Computed values

* amorphous oxide with a metal composition of In:Ga:Zn = 1:1:2, In atom (bonded to 6 O; 3.90 Å from the defect) at an O vacancy holding one H (charge -1; as H on metal; the missing O was bonded to 1 Ga and 2 Zn; nearest metals Zn at 1.6 Å, Ga at 1.7 Å, Zn at 2.1 Å, Zn at 3.2 Å and Ga at 3.3 Å): LAK on r2SCAN geometries (remark: such values missed their lab check, which had only other elements; a learned potential made the glass; it may ionize in a larger cell; metals trap two of the electrons, and in HSE06 such forms are almost never as stable as charge +1; the sign means little, as η is near 1) quadrupole coupling C_Q of ¹¹⁵In 132 MHz